pristine Ru(0001), band of the rock of CH3 bonded to Ru and Si (mixed with the rock of CH3 bonded to Si; the highest in wavenumber of 3 such; one mode per cell) at the reacting site after the step SiHMe3 → SiMe3* + H*, 1.0 nm² cell by rev-vdW-DF2 (remark: not checked against measurements; the product may have lower forms) -> absolute IR intensity A per cell (E-field perpendicular to the surface) 23 km/mol
tungsten disulfide (P6_3/mmc), 2H polytype, in tension along [2-1-10], other stresses relaxed by r2SCAN+rVV10 -> length of the most stretched W–S bond at 12.5% tensile strain 2.480 Å, length of the most stretched W–S bond at 15% tensile strain 2.495 Å
gaseous TiCl3(hmds), name: (bis(trimethylsilyl)amido)trichlorotitanium by ωB97M-V//ωB97X-D3(BJ) -> Ti 3d character of the added electron's orbital in the geometry-optimised anion 78 %, Cl 3p character of the added electron's orbital in the geometry-optimised anion 12 %, proportion of the additional electron's orbital in the relaxed negative ion not described by the free atoms' occupied shells 7 %, RMS orbital radius of the additional electron in the relaxed negative ion 1.3 Å
the gas-phase ligand exchange TiHI3 + BH3 → TiH2I2 + BH2I by ωB97X-D3(BJ) -> r(Ti–I) of the reacting bond in the first reactant 2.49 Å, first-reactant Mayer bond order for the Ti–I bond that undergoes reaction 1.28, q_Hirshfeld(Ti) in the first reactant 0.24 e, reacting B-H bond distance in reactant 2 1.20 Å, B–H Mayer bond order in the second reactant (reacting bond) 0.98, Hirshfeld charge of the boron atom in the second reactant 0.18 e
monoclinic HfO2 (P21/c), Sn on Hf's site next to interstitial N, charge +2, spin 1/2, about C1 symmetry, nucleus: Hf with 7 O at 2.06 to 2.27 Å and 1 N at 2.38 Å, 2.38 Å from the atom with the most spin by DD-PBE0 on HSE06 geometries -> Voronoi spin population of the atom -0.007 electrons
bare, unpassivated (110) GaAs, F atom (bonded to Ga of the surface) of reacted F2 (split into F (on As) and F (on Ga)), coverage 0.74 per nm² by r2SCAN on r2SCAN+rVV10 geometries (remark: other products may be lower) -> Bader effective charge of fluorine in the ground state -0.74 e, final-state Bader charge of F, including the core-hole charge 0.00 e, Bader electrons gained by the adsorbate upon core-hole creation (overestimates the charge transfer) 0.25
NH2/NH-terminated β-Si3N4(0001) (6.0 and 6.0 nm⁻², respectively), reaction N-H* + SiMe2Cl2 → N-SiMe2Cl* + HCl (first ligand exchange), 1.50 nm² cell by r2SCAN+rVV10 (remark: not checked against measurements; other bonds change too) -> E_rxn (non-interacting reactants to non-interacting products) 0.06 eV, reaction energy from isolated reactants to adsorbed products (before desorption) -1.02 eV, desorption energy E_des of the gaseous product 1.08 eV
Si52N56H16 supercell representing Si-rich amorphous SiN:H with 13 at% H, reaction Si-N + HBr → Si-Br + H-N of one molecule with one Si-N bond, at one 1.78 Å bond picked for a low transition state, with the attacked Si bonded to 3 N and 1 Si, and the leaving N to 3 Si at angles of 103° and 113° to the bond, before the molecule comes by r2SCAN+rVV10 (remark: the glass is a bond-switching model) -> q_Bader(attacked Si) 2.72 e, net atomic charge of the leaving N from Bader analysis -2.29 e
Ir(111), with a quarter layer of O in fcc hollows (2×2), Cl atom (bonded to 3 Ir of the surface) of reacted SOCl2 (split into ClOS (on Ir and O) and Cl (on Ir)), coverage 0.98 per nm² by PBEsol ΔSCF on r2SCAN+rVV10 geometries (remark: other products may be lower) -> Cl 2p3/2 binding energy (referenced to the Fermi level, calibrated to one measured line) 198.56 eV
InGaZnO4, recoiling O atom, layered, Ga/Zn-ordered structure, axes b < a < c, bonded to 2 Ga and 2 Zn, 182-atom cell at 0 K, kicked about 3° off the line of one of its bonds, away from that neighbour, 62° from pointing at a bonded neighbour, 102° from the c axis, on a line that passes 1.0 Å from the O atom 4.2 Å ahead by r2SCAN molecular dynamics (remark: may be off, as a trajectory didn't conserve energy well) -> maximum PKA displacement at a recoil energy of 15.7 eV 4.20 Å
vapor-phase addition of HCHO to MoO2(C5H7O2)2 to form Mo(HCOO)(C5H7O2)2(OH), acac: acetylacetonate by r2SCAN-D4//ωB97X-D3(BJ) (remark: not checked against measurements) -> enthalpy of the activated complex at 298 K relative to the separated-reactant asymptote (triplet route, elementary step 2 of 2) 142.6 kJ mol⁻¹
cubic rocksalt (B1) GaN with beryllium and germanium substituting 12.5% and 12.5% of the cations, respectively, stress-free, one quasi-random Ga36Be6Ge6N48 cell by LDA (remark: the same calculation in r2SCAN+rVV10 missed its lab check) -> energy difference from the wurtzite phase, E − E_wurtzite 836.5 meV per formula unit